Calculated properties

HSE06 ΔSCF on r²SCAN+rVV10 geometries gives a C atom (in a molecule with no bond to the surface; bonded to 3 H and C) of intact adsorbed EtCOOH on amorphous SiO2 with 4.1 OH per nm² (coverage 0.69 per nm²) (remark: its lab check passed, but had no case like this; one small patch, and a learned potential made the glass; the surface is metastable, as it has a lower form) a core-level C 1s binding energy (from the vacuum level of the adsorbate-free surface, calibrated to one measured line) of 289.99 eV.
RPBE ΔSCF on r²SCAN+rVV10 geometries gives a C atom (bonded to H and 2 C, and to Ru of the surface) of intact adsorbed hexafluoroacetylacetone (enol) on uncovered (0001) face of ruthenium (coverage = 0.99/nm2) (remark: its lab check passed, but had no case like this) a core-level C 1s binding energy (from the Fermi level, calibrated to one measured line) of 284.36 eV.
HSE06 ΔSCF on r²SCAN+rVV10 geometries gives a C atom (bonded to 3 H and O; one of 3 alike) of intact adsorbed SiPh(OMe)3 on hydroxylated monoclinic HfO$_2$($\bar{1}$11) surface (2.3 terminal OH/nm², 2.3 bridging OH/nm²) (coverage = 0.76/nm2) (remark: its lab check passed, but had no case like this) a core-level C 1s binding energy (from the vacuum level of the adsorbate-free surface, calibrated to one measured line) of 291.24 eV.
PBEsol ΔSCF on r²SCAN+rVV10 geometries predicts that a C atom (bonded to 2 H and 2 C; one of 2 alike) of intact adsorbed BuNH2 on 0.5 ML O(3-fold hollow)/Mo(110)-(2×1) (coverage = 0.89/nm2) (remark: its lab check passed, but had no case like this; the hole is probably overscreened in this small cell) has a core-level C 1s binding energy (from the Fermi level, calibrated to one measured line) of 285.08 eV.